Computed values

When Zr₃Co₈Al (R3m, No. 160) ([0001] axis strained uniaxially by -1.2%) is calculated with EAM (force field), the strain energy Es is 1.213 meV per atom and the stress along the uniaxial loading direction (positive for tension) is -2.362 GPa.
We ran PET-OMat-S (machine-learned potential) on a two-dimensional (2D) nanosheet of TaWS₄ and found that its lowest zone-center optical phonon frequency (negative if imaginary) is 112.4 cm-1.
We ran DFT-PBE on PbGe (P3m1, No. 156) and found that its calculated band gap is 0.00 eV.
We ran DFT-PBE on Ba₂ZrTiO₆ (P4mm, No. 99) (biaxial ε∥ = -3.6%, (001) plane) and found that its lattice parameter a is 4.002 Å, its c-axis length is 8.949 Å, its density ρ is 5.905 g cm⁻³, its mean NN distance is 2.127 Å, its min. Zr–1NN distance is 2.000 Å and its maximum distance from Zr to its first-shell neighbors is 2.685 Å.
When beta-manganese dioxide (biaxial ε∥ = -2.4%, (001) plane) is calculated with DFT-PBEsol, the N(EF) is 0.227 states/eV per atom, the strain energy Es is 15.13 meV per atom and the avg. in-plane stress (+ = tension) is -11.54 GPa.
We ran LDA (VWN) on ruthenium diselenide (P3̄m1, No. 164) (remark: doubtful: it includes the strain energy of another functional's geometry) and found that its ΔE relative to the pyrite structure is 331.9 meV per atom.
We ran DFT-PBE on Mg₃InGaO₆ (R3m, No. 160) ([0001] axis strained uniaxially by -1.5%) and found that its calculated smallest valence-to-conduction band gap at the same k-point is 2.300 eV.
We ran DFT (LDA) on SnPb₃S₄ (Cmmm, No. 65) (at a pressure of 4 GPa) (remark: without LO-TO splitting) and found that its top zone-centre optical mode is 266 cm-1.
We ran DFT-PBEsol on a sheet of MoReSe4 and found that its formation energy per atom is -0.42 eV/atom.
We ran optB88-vdW on SnPt₂Se₆ (P3̄m1, No. 164) and found that its near-Fermi-level density of states (DOS, window half-width ≈ 0.2 eV) is 0.099 states/eV per atom.
When K8SeS3 (Pm-3m) is calculated with DFT-PBE, the lowest zone-center optical phonon frequency (negative if imaginary) is 64.65 cm-1.
When W3MoTe8 (P-6m2) is calculated with rev-vdW-DF2, the atomic volume is 25.4 Å3/atom.